Simulation summary

HISS gives C12H7NO3 (P-1) (at 2 GPa) a computed bandgap energy of 3.01 eV.
LDA+SOC predicts that La2SnBr2 (P-3m1) (remark: doubtful: the gap is so narrow that the bands may be crossed or inverted) has a computed bandgap energy of 0.03 eV.
rev-vdW-DF2 predicts that trigonal PtS3Se3Sn2 (P3m1) (+0.8% equibiaxial strain in (0001)) has a computed bandgap energy of 0.00 eV.
DFT-LDA gives monoclinic CaCoO8S2 (C2/m) (ferromagnetic alignment) a computed bandgap energy of 0.00 eV.